DFT results

[HSE06 on r2SCAN geometries] amorphous In-Ga-Zn oxide (In:Ga:Zn = 1:2:1), Ga atom (bonded to 5 O; 2.56 Å from the defect) at interstitial H (charge +1; as a hydroxyl; nearest metals Zn at 2.3 Å, In at 2.4 Å, Ga at 2.6 Å, In at 2.6 Å and Ga at 2.8 Å) (remark: such values missed their lab check; a learned potential made the glass): quadrupole coupling C_Q of ⁷¹Ga = -28.8 MHz
[LAK on r2SCAN geometries] amorphous GaZnO_x (Ga/Zn = 1/2), Ga atom (bonded to 4 O; 3.83 Å from the defect) at an O vacancy with one H 3.8 Å away (charge -1; as H on metal; the missing O was bonded to 2 Ga and 1 Zn; the metals nearest to the vacant site are Zn at 1.7 Å, Ga at 1.8 Å, Zn at 2.1 Å, Zn at 2.4 Å and Zn at 2.8 Å) (remark: such values missed their lab check; a learned potential made the glass; metals trap two of the electrons, and in HSE06 such forms are almost never as stable as charge +1): quadrupole coupling C_Q of ⁷¹Ga = -7.1 MHz
[LAK on r2SCAN geometries] amorphous GaZnO_x (Ga/Zn = 5/1), Ga atom (with a share of the trapped electrons; neighbours O at 1.85, 1.86 and 1.90 Å; nearest metal Ga at 2.39 Å; 3.2 Å from the defect) at interstitial H (charge -1; as a hydroxyl; nearest metals Ga at 2.5 Å, Ga at 2.5 Å, Ga at 2.5 Å, Zn at 2.6 Å and Ga at 3.2 Å) (remark: such values missed their lab check; a learned potential made the glass; metals trap two of the electrons): quadrupole coupling C_Q of ⁷¹Ga = -23.2 MHz, field-gradient asymmetry η = 0.69
[HSE06 on r2SCAN geometries] amorphous InGaO_x (In/Ga = 1/1), Ga atom (bonded to 5 O; to 4 O without the defect; 3.53 Å from the defect) at an O vacancy (charge +2; the missing O was bonded to 1 In and 2 Ga; nearest metals In at 2.4 Å, Ga at 2.9 Å, In at 3.3 Å, Ga at 3.4 Å and Ga at 3.5 Å) (remark: such values missed their lab check; a learned potential made the glass; includes a lasting rearrangement of the glass): quadrupole coupling C_Q of ⁷¹Ga = -18.8 MHz
[HSE06 on r2SCAN geometries] non-crystalline Ga2O3, Ga atom (bonded to 4 O; 3.71 Å from the defect) at an O vacancy holding one H (charge +1; as H on metal; the missing O was bonded to 3 Ga; nearest metals Ga at 1.9 Å, Ga at 2.1 Å, Ga at 2.1 Å, Ga at 3.0 Å and Ga at 3.2 Å) (remark: such values missed their lab check; a learned potential made the glass; the sign means little, as η is near 1): quadrupole coupling C_Q of ⁷¹Ga = -22.4 MHz
[r2SCAN with semicore states] amorphous In-Ga oxide (In:Ga = 3:1), Ga atom (bonded to 4 O at 1.82 to 1.86 Å), defect-free, quenched sample 8 (remark: such values missed their lab check; a learned potential made the glass; the sign means little, as η is near 1): quadrupole coupling C_Q of ⁷¹Ga = 11.1 MHz
[r2SCAN meta-GGA] amorphous In-Ga-Zn oxide (In:Ga:Zn = 1:3:2), Ga atom (bonded to 4 O; 3.98 Å from the defect) at interstitial H (charge -1; as a hydroxyl; nearest metals Zn at 2.7 Å, Ga at 2.7 Å, Ga at 2.9 Å, In at 2.9 Å and Ga at 3.2 Å) (remark: such values missed their lab check; a learned potential made the glass; metals trap two of the electrons, and in HSE06 such forms are almost never as stable as charge +1): quadrupole coupling C_Q of ⁷¹Ga = -11.9 MHz, field-gradient asymmetry η = 0.41
[LAK on r2SCAN geometries] amorphous InGaO_x (In/Ga = 1/5), Ga atom (bonded to 4 O; 2.69 Å from the defect) at an O vacancy with two H 4.2 and 7.2 Å away (charge +2; as one H on metal and a hydroxyl; the missing O was bonded to 3 Ga; the metals nearest to the vacant site are Ga at 1.9 Å, Ga at 2.2 Å, Ga at 2.3 Å, Ga at 3.0 Å and Ga at 3.0 Å) (remark: such values missed their lab check; a learned potential made the glass): quadrupole coupling C_Q of ⁷¹Ga = 11.0 MHz